Formula & System & Method & Remark & Core-level F 1s binding-energy shift (relative to F bonded to S in gaseous SF6) [eV] \\
\hline
Si$_{0.5}$Ge$_{0.5}$(100) with Si–OH and Ge–H on every dimer, alternating sides along the dimer row & F atom (bonded to Si of the surface; F-surface Si 1.65 Å) of reacted SF6 (split into F4S (with no bond to the surface) and 2 × F (on Si)), coverage 0.82 per nm² & HSE06 ΔSCF on r2SCAN+rVV10 geometries & not checked against measurements; one random arrangement of the alloy; other products may be lower & -4.79 \\